Simulation summary

Task: estimate the r²SCAN+rVV10 result for Ti/α-Al2O3(0001) (single adatom, clean surface) (non-reacted adsorption configuration) (remark: this method missed its lab check).
Answer: binding energy relative to the free atom (positive = bound) 3.37 eV

Task: estimate the r²SCAN+rVV10 result for a rearranged form of bare monoclinic HfO2(001), after adsorbing 2.8 HBr per nm² (1.05 nm² cell).
Answer: vacuum-level shift ΔE_vac from the unmodified surface, with the slab-interior potential as reference 0.22 eV

Q: What does HSE06 (partly with r²SCAN force constants) + T-matrix and Boltzmann transport give for a Sn substitutional on Ga (Sn_Ga) in GaN (defects of charge +1 at 1×10²⁰ cm⁻³, no scattering by free electrons or holes, mean over crystal directions) (remark: the same calculation in r2SCAN missed its lab check on dopants that give free carriers; the defect's scattering is probably a little low)?
A: The suppression of the phonon thermal conductivity at 300 K is 32 % and the 300 K thermal resistivity rise due to defects is 2.0 m K/kW.

Task: estimate the HSE06-D3(BJ)//r²SCAN+rVV10 result for the reaction Al(C2H5)* + F* + C2H6(g) → Al(C2H5)2* + HF(g) at a top Al atom (originally bonded to 4 F and 2 O) on AlOF in the amorphous phase (with surface reconstruction, 1.39 nm² surface cell) (remark: not checked against measurements; a state may be metastable; one site of one small amorphous model).
Answer: reaction energy of the ligand's uptake 2.81 eV

Task: estimate the r²SCAN (VASP) result for sodium interstitial at an intrinsic-type stacking fault with (111) fault plane in cubic AsIn [F-43m] (net charge +1, measured from its minimum-energy bulk position on whichever side of the polar fault is lower in energy) (remark: not checked against measurements; uncertain by about 0.005 eV from the potential step across the fault).
Answer: site energy E_site for a position adjacent to 3 As and 3 In, offset 1.7 Å from the middle of the fault toward the cation-polar face -0.254 eV, site energy at 1.8 Å from the fault center toward the anion face, next to 3 As and 3 In -0.241 eV, site energy E_site for a position adjacent to 4 In and 6 As, offset 4.9 Å from the middle of the fault toward the cation-polar face 0.097 eV, site energy at 4.9 Å from the fault center toward the anion face, next to 4 As 0.020 eV, relative energy of the site coordinated by 4 As, 5.8 Å from the fault centre towards the cation-terminated face -0.002 eV and site energy at 5.8 Å from the fault center toward the anion face, next to 4 In and 6 As 0.125 eV

Task: estimate the LAK on r²SCAN geometries result for In-site-doped InGaZnO4 (R3m, Al/(Al + In) = 6.25 at.%, N_Al = 7.7×10²⁰ cm⁻³) (layered Ga/Zn ordering, periodically repeated neutral impurities, r2SCAN lattice of the pure host crystal, spin-orbit coupling not included) (remark: not checked against measurements).
Answer: conduction band velocity normalized to the undoped band's at the level one electron per dopant would reach (corrected for the dopant array's band folding) 0.99, spectral weight of the unfolded conduction band at the hypothetical EF for n = N_dopant 99 %, Al character of the CB (at EF for 1 e⁻ per dopant) 0.4 % and pre-doping CB weight on the replaced atom at EF for 1 e⁻ per dopant 1.8 %

Task: estimate the rev-vdW-DF2 result for an adlayer of atomic C on Ir(111) (1.03 nm² cell) (remark: a forced packing, past saturation).
Answer: mean energy of formation per adsorbate from CH4(g) and H2(g) at 15.5 per nm² 3.20 eV

Task: estimate the harmonic transition-state theory on r²SCAN+rVV10//rev-vdW-DF2 result for CH2N* ⟶ CH2* + N* at the Ni-terminated (100) facet of δ-phase Ni2Si (lattice constants b < a < c) (remark: the same calculation in rev-vdW-DF2 missed its lab check on barriers).
Answer: log₁₀ of the forward rate constant kf (s⁻¹) at 200 °C -2.0, log₁₀ of the forward rate constant kf (s⁻¹) at 300 °C 0.5, log₁₀ of the forward rate constant kf (s⁻¹) at 400 °C 2.2 and base-10 logarithm of the per-site reverse rate constant in s⁻¹ at 300 °C and unit coverages 3.7

Task: estimate the rev-vdW-DF2 result for indium cluster containing 4 atoms on alpha-cristobalite SiO2(101), single silanol density 4.9 per nm² (most stable configuration found, no reaction with the surface) (remark: the same calculation in r2SCAN+rVV10 missed its lab check; may include a change of the surface itself; a larger cell may hold a lower, longer shape; the flat form isn't level).
Answer: energy cost of splitting off one atom as an isolated adatom 1.52 eV

Q: What does ωB97X-D3(BJ) give for the formation of Zn(CH3CH)(C2H5) and H2O from Zn(C2H5)2 and OH via gas-phase abstraction?
A: The distance between the C and H atoms of the reacting bond in the first reactant is 1.11 Å, the Mayer bond order of the reacting C-H bond in the first reactant is 0.94, the Hirshfeld charge of Zn in the first reactant is 0.48 e and the Hirshfeld atomic charge of the carbon at the reaction centre in the first reactant is -0.26 e.

Task: estimate the r²SCAN result for nitrogen substituting for oxygen in amorphous indium zinc oxide with In:Zn = 5:1 (O site originally coordinated by Zn (2.07 Å) and three In (2.16, 2.19, 2.33 Å), EF at the CBM, referenced to ½N2 and ½O2) (remark: a learned potential made the glass; not checked against measurements, and a related check on crystals missed; one site in one model).
Answer: E_f (q = -1) 4.41 eV

Q: What does CCSD(T)//ωB97X-D3(BJ) give for gaseous BCl(OiPr) (name: chloro(isopropoxo)boron) (remark: not checked against measurements)?
A: The IE_v is 8.09 eV, the adiabatic ionization potential is 6.29 eV, the vertical electron affinity (VEA) is 0.46 eV, the adiabatic electron affinity (optimised anion fragmented but still loosely held together) is 1.25 eV and the vertical detachment energy (VDE) of the anion as a loosely bound fragment complex is 4.34 eV.

Task: estimate the ωB97M-V with measured sublimation enthalpies result for the reaction MoH2(EtCp)2(g) + 14 O2(g) → Mo(s) + 14 CO2(g) + 10 H2(g) (remark: this method missed its lab check).
Answer: reaction enthalpy ΔH at T = 298 K -57.31 eV

Task: estimate the B3LYP-D4/C-PCM with no outer waters result for [Ce(H2O)8]3+ (solvent: water) (square antiprismatic, doublet).
Answer: distance from Ce to the nearest coordinated water oxygen 2.553 Å and longest Ce–O(H2O) bond 2.587 Å

Q: What does r²SCAN ΔSCF give for a Hf vacancy defect (Vac_Hf) in monoclinic HfO4Zr [Pc] (polar orthorhombic phase, Hf and Zr in alternate (001) planes, charge -2, atom: Hf with 6 O at 2.01 to 2.22 Å, 3.9 Å from the defect) (remark: such values missed their lab check, which had only other elements; the frozen core may make Hf's shifts 10 to 20% too large)?
A: The Hf 4f core-level shift relative to the perfect crystal is -0.15 eV, the initial-state component of the hafnium 4f XPS chemical shift, referenced to the defect-free host is -0.15 eV and the screening contribution to the Hf 4f binding-energy shift with respect to the pristine crystal is 0.00 eV.

Task: estimate the B2GP-PLYP-D3(BJ)//ωB97X-D3(BJ) result for the CoCl(AsH3)⁻ + Cl dissociation channel of electron attachment to an isolated CoCl2(AsH3) molecule (remark: not checked against measurements; a ground state's spin is unsure; an electronic state is unsure).
Answer: thermochemical reaction threshold ΔE(0 K) 2.96 eV